Compound; Space group; System; Functional; Remark; Formation energy in the 0 charge state with the Fermi level at the valence band maximum [eV]
2H-WS2; P63/mmc; B on S's site, in the growth that favours it most, with chemical potentials relative to the elements of -0.2 eV for B and -1.02 eV for S; r2SCAN+rVV10 with HSE06 band edges; "not converged with the cell's size; not checked against measurements"; 3.38